formula	symmetry	system	method	remark	result
tetragonal UAsSb	P4/nmm, No. 129	-	DFT-PBEsol	-	density of states within about 0.4 eV of the Fermi level 1.930 states/eV per atom; largest spin moment on one atom 1.593 μB
tetragonal Ba₂Zn₄Ga₃Si	P4̄m2, No. 115	neutral vacant Ga site (VGa) (5-fold site), supercell of 30 atoms	optB88-vdW	-	density of states within about 0.4 eV of the Fermi level 0.448 states/eV per atom
tetragonal Ca₂Pt₃InGa₄	P4̄m2, No. 115	-	HISS	-	density of states within about 0.4 eV of the Fermi level 0.360 states/eV per atom
rhombohedral Ta₄TiC₅	R3̄m, No. 166	B dopant on a C site (BC) (site 2 of 3), 1 out of 20	r2SCAN+SOC	-	density of states within about 0.4 eV of the Fermi level 0.296 states/eV per atom
orthorhombic La₂Ir₅Ni₅	Pmmm, No. 47	-	vdW-DF-C09	-	density of states within about 0.4 eV of the Fermi level 0.963 states/eV per atom
tetragonal Ba₂Au₅As₃	P4̄m2, No. 115	neutral antisite Au on the Ba sublattice (AuBa), supercell of 30 atoms	DFT-PBEsol	-	density of states within about 0.4 eV of the Fermi level 0.296 states/eV per atom
monoclinic Zr₅C₄N	C2/m, No. 12	O dopant on a C site (OC) (site 2 of 2), 1 out of 12	DFT-PBEsol	-	density of states within about 0.4 eV of the Fermi level 0.220 states/eV per atom
tetragonal Sc₂RuAgC	P4/mmm, No. 123	Au dopant on a Ru site (AuRu), 1 out of 6	DFT (LDA)	-	density of states within about 0.4 eV of the Fermi level 0.495 states/eV per atom
rhombohedral Ta₂Mn₃Ge	R3̄m, No. 166	-	optB86b-vdW	-	density of states within about 0.4 eV of the Fermi level 0.981 states/eV per atom; spin polarisation near the Fermi level 44.04 %; largest spin moment on one atom 1.193 μB
triclinic Nb₂Ru₃Ni₃Al₄	P1, No. 1	neutral vacant Al site (VAl) (next to 5 Al, 1 Nb, 4 Ni and 4 Ru), supercell of 36 atoms	DFT-PBEsol	doubtful: it relaxed to a cell whose proportions differ from the given one's by over 8%	density of states within about 0.4 eV of the Fermi level 0.540 states/eV per atom
cubic CaYPt₂	Fm3̄m, No. 225	Au dopant on a Pt site (AuPt), 1 out of 16	DFT-PBEsol	-	density of states within about 0.4 eV of the Fermi level 0.443 states/eV per atom
monoclinic La₅Ga₂	C2/c, No. 15	In dopant on a Ga site (InGa), 1 out of 8	DFT-PBEsol	-	density of states within about 0.4 eV of the Fermi level 1.172 states/eV per atom
tetragonal Ti₂Ga₅	P4/mbm, No. 127	neutral antisite Ti on the Ga sublattice (TiGa) (site 1 of 2), supercell of 42 atoms	DFT-PBEsol	-	density of states within about 0.4 eV of the Fermi level 0.597 states/eV per atom
tetragonal Rh₂PtIn	I4/mmm, No. 139	neutral antisite In on the Pt sublattice (InPt), supercell of 32 atoms	v2-sregTM	-	density of states within about 0.4 eV of the Fermi level 0.955 states/eV per atom
tetragonal NiPd₃Si₄	I4mm, No. 107	-	DFT-r2SCAN	-	density of states within about 0.4 eV of the Fermi level 0.264 states/eV per atom; energy of mixing from NiSi and PdSi in the Pmmn structure 34.41 meV/atom
trigonal Co₄NiCu	P3m1, No. 156	-	DFT-HSE06	doubtful: the run may have ended in a false, metastable or unconverged electronic or spin state	density of states within about 0.4 eV of the Fermi level 0.355 states/eV per atom; spin polarisation near the Fermi level -36.76 %; largest spin moment on one atom 2.159 μB
tetragonal BaMgAg₂In	I4̄m2, No. 119	Sr dopant on a Ba site (SrBa), 1 out of 5	HLE17	-	density of states within about 0.4 eV of the Fermi level 0.558 states/eV per atom
tetragonal CaNi₄AsP₂	P4/mmm, No. 123	Se dopant on a P site (SeP), 1 out of 8	DFT-PBEsol	-	density of states within about 0.4 eV of the Fermi level 0.608 states/eV per atom
monoclinic NbVMo₈Si₆	C2, No. 5	neutral antisite Nb on the Mo sublattice (Nb_{Mo}), supercell of 32 atoms	DFT-r2SCAN	-	density of states within about 0.4 eV of the Fermi level 0.583 states/eV per atom
triclinic MoCo₃Si₃Ge	P1, No. 1	-	DFT-r2SCAN	-	density of states within about 0.4 eV of the Fermi level 0.723 states/eV per atom; energy of mixing from MoCo3Si4 and MoCo3Ge4 in the R3 structure 26.95 meV/atom
orthorhombic Ti₇WCu₈	Amm2, No. 38	neutral vacant Ti site (VTi) (site 5 of 5), supercell of 32 atoms	DFT-HSE06	-	density of states within about 0.4 eV of the Fermi level 0.432 states/eV per atom
TaW3S2Se6	Pmm2	neutral W-on-S antisite, 24-atom cell	DFT-HSE06	-	density of states within about 0.4 eV of the Fermi level 0.033 states/eV per atom
orthorhombic Ta₂NbN₃	Amm2, No. 38	O dopant on a N site (ON) (next to 6 Ta), dopant: O, 6.67%	DFT-PBEsol	-	density of states within about 0.4 eV of the Fermi level 0.098 states/eV per atom
CaCu2O3	Pmmn	H substituting for O (4-fold site), 8.33% H	DFT-PBEsol	-	density of states within about 0.4 eV of the Fermi level 0.280 states/eV per atom